First-principles data

The reaction Te(C2H5)2(g) → TeC2H5* + C2H5* (dissociative adsorption; TeC2H5 goes to the As atom and C2H5 to the Al atom) at two bonded surface atoms (bare Al and bare As) on clean AlAs(110) (1.36 nm² cell) was studied in r2SCAN+rVV10 (remark: this method missed its lab check on barriers), where its Ea (from the adsorbed state) equals 1.63 eV, its ETS relative to the separated reactants equals 0.07 eV and its energy barrier in the reverse direction equals 1.67 eV. Within PBEsol at r2SCAN's lattice, the N_O-Si_La complex in A-type La₂O₃ (charge 0, at a 4-fold site of O, C1 but nearly Cs symmetry, local vibrational mode: the 2nd highest of 5) (remark: its lab check passed, but had no case like this) is found to have a harmonic wavenumber of 764 1/cm. Within B2GP-PLYP-D3(BJ)//ωB97X-D3(BJ), the gas-phase dissociative electron attachment e⁻ + La(NH2)(NEtMe)2 → La(NEtMe)2 + NH2⁻ (remark: not checked against measurements) is found to have a thermochemical onset at 0 K of 3.36 eV. Within rev-vdW-DF2, the band of the antisymmetric Hf-Cl stretch of Cl bonded to Hf (one mode per cell) at the reacting site after the step Y-O-H* + HfCl4 → Y-O-HfCl3* + HCl (earlier: YCp3 binds at O-H and loses Cp as CpH, then H2O replaces the grafted group's Cp with OH, releasing CpH (twice)) on hydroxylated (101) face of α-cristobalite SiO₂ with 4.9 OH nm⁻² present as single silanols (1.6 nm² surface cell) (remark: not checked against measurements; one OH had gained or lost an atom beforehand, which the equation doesn't show; the product may have lower forms; less sure, as it couples to atoms that were held) is found to have an infrared band strength per cell for out-of-plane polarisation of 8.8 km/mol. An ordered monolayer of the thiol C4H10S (R-SH → RS* + ½ H2, R = butyl) on bare θ-TaN(0001), ending in Ta (grafting density 5.38 molecules/nm², 2 per simulation cell) was studied in rev-vdW-DF2 (remark: not checked against measurements; the uncoated surface has a lower, rebuilt form), where its ΔE_rxn per molecule (vs uncoated surface + gas, negative if favourable) equals -2.91 eV and its areal reaction energy ΔE/A (uncoated surface and gas as reference, ΔE < 0 favorable) equals -15.7 eV/nm². The Cd_Mo defect in MoP in P6̄m2 (Δμi ≤ 0 and vacancy E_f ≥ 0 as the only bounds on the rich limits, no limits from other compounds) was studied in optB86b-vdW on r2SCAN geometries (remark: not checked against measurements), where its dissolution energy of Cd from bulk Cd (Mo-rich) equals 3.67 eV and its dissolution energy of Cd from bulk Cd (P-rich) equals 2.30 eV. Within LAK on r2SCAN geometries, an O atom (bonded to 2 In and 2 Zn at 2.02 to 2.46 Å) in amorphous indium zinc oxide with an atomic In:Zn ratio of 1:2 (quenched, defect-free, sample ID 5) (remark: such values missed their lab check; a learned potential made the glass) is found to have a ¹⁷O quadrupole coupling constant (C_Q) of -2.18 MHz. NiAl3 in Pnma (cementite-type structure, axes c < a < b, in tension along [001], other stresses relaxed) was studied in PBEsol (remark: the same calculation in r2SCAN missed its lab check), where its theoretical tensile strength, taken at the first true-stress peak equals 9.88 GPa. Within LAK with a full core hole on r2SCAN geometries, an O atom (of a hydroxyl; neighbours Zn at 1.96 Å (which has 4 O), In at 2.30 Å (6 O), In at 2.30 Å (5 O); H at 0.975 Å; 0.98 Å from the defect) at interstitial H (charge +1; as a hydroxyl; nearest metals In at 2.6 Å, Zn at 2.6 Å, In at 2.7 Å, In at 2.7 Å and In at 3.0 Å) in amorphous indium zinc oxide with an atomic In:Zn ratio of 2:1 (broadened by 1 eV, energy scale aligned to the experimental peak of ZnO) (remark: such values missed their lab check; a learned potential made the glass; includes a lasting rearrangement of the glass) is found to have an oxygen K-edge XAS onset (0.25 Mb cross-section threshold) of 533.35 eV, a centre of gravity of the oxygen K-edge X-ray absorption spectrum over 528–548 eV of 539.67 eV, a 1st peak energy in O K-XANES (of 4 peaks) of 536.0 eV, a position of the 2nd of 4 oxygen K-edge absorption peaks of 542.2 eV, an energy of the 3rd of 4 absorption maxima at the oxygen K edge of 544.4 eV and a position of the 4th of 4 absorption peaks at the O K edge of 547.2 eV. the first transition state in the aqueous cleavage of the Si-H bond of Si(SiH3)3-H (a cluster model of silicon) by OH⁻ (6 further explicit waters, etchant at 1 mol/L, associative path; at this point: Si-O forms) was studied in ωB97M-V/SMD//B3LYP-D4, where its WBI(Si–H_leaving) equals 0.82, its IAO charge on the central Si atom equals 0.11 e, its net atomic charge of the leaving H from IAO population analysis equals -0.22 e and its Wiberg bond index (WBI) for the incipient Si–O bond equals 0.16. Within binary-encounter-Bethe (BEB) theory on Hartree-Fock orbitals with an ωB97M-V threshold, gaseous Ru(iPrCp)2 (name: bis(isopropylcyclopentadienyl)ruthenium) (remark: not checked against measurements) is found to have a Maxwellian-averaged ionization rate coefficient at an electron temperature of 2 eV of 2.2e-15 m³/s. An As substitutional on Si paired with a vanadium substitutional on Si in 4H-CSi (Si_h–Si_k site pair, M(q = +1) = 1 μ_B, M(q = 0) = 2 μ_B) was studied in HISS + one-dimensional multiphonon theory with HSE06 coupling (remark: other routes probably dominate; such values missed their lab check badly, and real capture can be far faster), where its direct MPE electron capture cross section at room temperature (initial charge +1) equals 1.3e-22 cm². A Ga atom (in C2H6Ga; bonded to 2 C, and to 2 O of the surface) of the adsorbed product of the step O-H* + GaMe3 → O-GaMe2* + CH4 on hydroxylated (111)-oriented slab of bixbyite In₂O₃ with 3.4 bridged OH groups per nm² (adsorption density 0.56 nm⁻²) was studied in r2SCAN ΔSCF on r2SCAN+rVV10 geometries (remark: its lab check passed, but had no case like this; its calibration, in a metal, may not carry over; the product may have lower forms), where its Ga 2p3/2 binding energy (referenced to the vacuum level of the adsorbate-free surface, calibrated to one measured line) equals 1121.06 eV. a Si dangling bond (backed by two Si and one O) with added S near the interface of SiO2 on Si0.75Ge0.25(001) strained to Si (0.8 Å into the Si0.75Ge0.25 from interface 2) was studied in HSE06 (remark: one site in one model; the site was built around H, so may be tight; a lower structure may be missing; the passivant also bonds to other atoms; not checked against measurements), where its Eb(S) at constant q = +1 (vs. free S atom, Eb > 0 means bound) equals 3.10 eV, its Eb(S) at constant q = 0 (vs. free S atom, Eb > 0 means bound) equals 2.97 eV, its Eb(S) at constant q = -1 (vs. free S atom, Eb > 0 means bound) equals 3.69 eV, its energy gain upon attaching an isolated sulfur atom with the electron chemical potential at the VBM of Si₀.₇₅Ge₀.₂₅ equals 3.10 eV, its binding energy relative to an isolated S atom with the Fermi level at midgap of Si₀.₇₅Ge₀.₂₅ (positive = bound) equals 3.09 eV and its energy released on binding a free S atom with the Fermi level at the bottom of the Si₀.₇₅Ge₀.₂₅ conduction band equals 3.55 eV. A Zn atom (bonded to 4 O; 3.42 Å from the defect) at an O vacancy (charge 0; the missing O was bonded to 3 Ga; nearest metals Ga at 1.6 Å, Ga at 1.7 Å, Zn at 3.4 Å, Zn at 3.4 Å and Ga at 3.5 Å) in amorphous gallium zinc oxide with an atomic Ga:Zn ratio of 2:1 was studied in HSE06 on r2SCAN geometries (remark: such values missed their lab check; a learned potential made the glass; includes a lasting rearrangement of the glass; the sign means little, as η is near 1), where its ⁶⁷Zn NMR quadrupolar coupling parameter C_Q equals -12.7 MHz. V_O with added N near the a-SiO₂/a-InGaZnO₄ interface (model 2) (6.6 Å from interface 1 on the amorphous InGaZnO₄ side) was studied in TASK (remark: one site in one model; the glass itself may hold the carrier; the passivant doesn't stay bonded at the defect; the defect moves or rebonds away from this site; includes a wider rearrangement of the stack; an unsure charge correction; the same calculation in HSE06 missed its lab check), where its Fermi level above the amorphous InGaZnO₄ VBM at which charge states +5 and +4 have equal formation energy equals 0.02 eV. Within r²SCAN, an O atom (bonded to 2 In and 1 Ga; 3.00 Å from the defect) at an O vacancy (charge 0; the missing O was bonded to 1 In and 2 Ga; nearest metals Ga at 1.2 Å, In at 2.2 Å, Ga at 2.6 Å, Ga at 2.8 Å and Ga at 3.5 Å) in amorphous indium gallium oxide with an atomic In:Ga ratio of 1:2 (remark: not checked against measurements; a learned potential made the glass; with the core hole its sign may differ) is found to have an initial-state O 1s binding energy relative to the average for oxygen in the defect-free film of -0.46 eV and an initial-state oxygen 1s core-electron binding energy minus that of the same atom without the defect of -0.14 eV. The Pt_Si-S_Si complex in c-Si (charge -1, spin 1/2, about Cs symmetry, nucleus: Si with 1 S at 2.20 Å and 3 Si at 2.32 to 2.39 Å, 3.73 Å from the atom with the most spin, mean of 2 alike) was studied in DD-PBE0 on HSE06 geometries (remark: this charge is never the stable one), where its site spin magnetisation (Voronoi-cell integration) equals 0.012 electrons. Within ωB97X-D3(BJ), the reactant complex of the gas-phase reaction HfI4 + Si(OH)(CH3)(OSiH3)2 → Hf(OSi(CH3)(OSiH3)2)I3 + HI (singlet; second reactant: a molecular model of a silanol beside a methyl; surface modeled: a low-k organosilicate) is found to have a H-I MBO (bond formed on reaction) of 0.00. Within harmonic transition-state theory on optB88-vdW//rev-vdW-DF2, SiH₂Cl₂* dissociation into SiHCl₂* and H* on Si-terminated TaSi₂(101̄2) with 17.7 preadsorbed Ta atoms per nm² (supercell area of 1.53 nm²) (remark: the same calculation in rev-vdW-DF2 missed its lab check on clean surfaces' barriers; the surface itself rearranges; an adsorbed state may be short-lived; it may split as it lands; the layer has a lower arrangement that the search missed; the barrier may be far too high, as the path may not begin at the reactant's lowest pose; the saddle is mainly another motion than the bond's breaking; further bonds break past the saddle) is found to have a log10 k_fwd (s⁻¹) at 200 °C of -14.6, a log10 k_fwd (s⁻¹) at 300 °C of -9.6 and a log10 k_fwd (s⁻¹) at 400 °C of -6.1. Within r2SCAN+rVV10, a Cl atom (bonded to Al; accepting an H bond from N; one of 3 alike) of intact adsorbed AlCl3 on β-Si3N4(10-10) with 4.5 NH2 and 4.5 NH per nm² (coverage 0.76 per nm²) is found to have a Cl-Al bond distance of 2.26 Å, a r(H···A) as hydrogen-bond acceptor from N–H of 2.41 Å and a vertical position with respect to the top non-H surface atom prior to adsorption of 0.8 Å. Interstitial Ti in Pd2Si in P-62m was studied in RPBE on r2SCAN geometries (remark: not checked against measurements), where its solution energy of Ti relative to bulk Ti equals 0.05 eV. Within rev-vdW-DF2, an ordered monolayer of C6H6O (R-OH → RO* + H*, R = phenyl, H* on a surface anion) on bare tetragonal SrTiO3(001), TiO2-ended (grafting density 4.95 molecules/nm², 3 per simulation cell) (remark: this kind of calculation missed its lab check; such changes were mostly too negative) is found to have a ΔΦ (vacuum level shift, no band bending) of -0.53 eV. an unsupported (001) nanosheet comprising 6 cationic layers of orthorhombic Pca21-Hf₀.₅Zr₀.₅O₂ (polar axis along [001], Hf and Zr ordered in alternate layers, 1×2 supercell, F⁻ adsorbates (positive face) paired with substitutional F_O (negative face), 1 of each per 53 Å²) was studied in PBEsol on r2SCAN+rVV10 geometries (remark: not checked against measurements; includes the effect of the field from its faces' net charge; rough, as the bare film leaves this phase), where its energy change ΔE on adding charges to the faces of the bare film by uptake of HF and loss of H₂O (per pair, negative when favoured) equals -0.427 eV. An O atom (bonded to 3 Ga; 4.00 Å from the defect) (the higher in shift of 2 such) at interstitial H (charge -1; as a hydroxyl; nearest metals Ga at 2.4 Å, Ga at 2.6 Å, Ga at 3.0 Å, Ga at 3.4 Å and Ga at 3.4 Å) in non-crystalline Ga₂O₃ was studied in r²SCAN (remark: not checked against measurements; a learned potential made the glass; metals trap two of the electrons; includes a lasting rearrangement of the glass; without the cell's charged background, about 0.2 eV higher per unit of positive charge; with the core hole its sign may differ), where its initial-state O 1s binding energy relative to the average for oxygen in the defect-free film equals 0.73 eV and its initial-state oxygen 1s core-electron binding energy minus that of the same atom without the defect equals 0.12 eV. polar orthorhombic HfO₂ (Pca2₁) with N on 3.12% of anion sites, charge-compensated by vacancies on 1.56% of O sites (biaxially strained (+2%) (111) film, Hf₃₂O₆₁N₂ cell, single-domain polarization reversal passing through the tetragonal phase) was studied in LDA (remark: not checked against measurements; the tetragonal structure is distorted), where its activation barrier for ferroelectric switching equals 50.3 meV per formula unit, its total energy change on polarization reversal with the dopant configuration frozen equals -0.1 meV per formula unit and its spontaneous polarisation along c, taken as half the switched charge equals 48.3 μC/cm2. Within rev-vdW-DF2//r2SCAN+rVV10, the reaction Fe* + F* + Hacac(g) → Fe(acac)* + HF(g) at a top Fe atom (originally bonded to 5 F) on 5-coordinated surface site of FeF₃ (011̄2) (1.33 nm² supercell) (remark: not checked against measurements) is found to have a reaction energy ΔE for taking up the ligand of -0.85 eV. Within BEEF-vdW on rev-vdW-DF2 geometries, an ordered monolayer of the carboxylic acid C5H10O2 (R-COOH → RCOO* + ½ H2, R = butyl) on clean β-Mo₂N-structure W₂N(001), tetragonal phase (remark: not checked against measurements; the uncoated surface has a lower, rebuilt form; a small difference, which magnifies errors) is found to have a ΔE per added molecule (3.64 → 5.46 molecules/nm², ΔE < 0 favorable) of -2.6 eV. A surface Hf atom (bonded to 3 O and 3 F, and to F of the adsorbate; 2.7 Å below the adsorbate-free surface's top heavy atom) beside intact adsorbed HF on amorphous HfO₂ with a surface fluorine density of 6.7 nm⁻² (adsorption density 0.84 nm⁻²) was studied in r2SCAN on r2SCAN+rVV10 geometries (remark: one small patch, and a learned potential made the glass; the surface is metastable, as it has a lower form; at best metastable, as a reacted form is lower; a bond of the surface opens), where its Bader atomic charge q(Hf) in the electronic ground state equals 2.71 e and its Bader charge of Hf with the core hole (hole charge included) equals 2.89 e. Within B3LYP-D4/C-PCM with no outer waters, aqueous [Hg(C2H8N2)(OH)(H2O)]⁺ (distorted seesaw, singlet, ligand bound by 2 amine N; ligand, in any protonation state: ethylenediamine) is found to have a minimum Hg–N(amine) bond distance of 2.165 Å, a longest Hg–N_amine bond length of 2.531 Å, a Hg–O(hydroxide) bond distance of 2.040 Å and a Hg–OH₂ distance of 2.769 Å. A surface Cu atom (bonded to 9 Cu, and to W of the adsorbate; level with the adsorbate-free surface's top heavy atom; one of 2 alike) beside the adsorbed product of the step W(CO)6 → W(CO)5* + CO* on bare Cu(111) slab (adsorption density 1.14 nm⁻²) was studied in PBEsol ΔSCF on r2SCAN+rVV10 geometries (remark: its lab check passed, but had no case like this; the product may have lower forms), where its Cu 2p3/2 core-level binding energy relative to EF (calibrated against one experimental peak) equals 932.75 eV and its copper 2p3/2 core-electron binding energy shift (ΔCEBE) from the same level in the substrate equals -0.06 eV. gaseous WClBr4 (name: tetrabromochlorotungsten) was studied in ωB97M-V//ωB97X-D3(BJ) (remark: not checked against measurements), where its adiabatic ionization energy equals 8.58 eV, its AEA equals 3.71 eV and its anion vertical detachment energy equals 3.84 eV.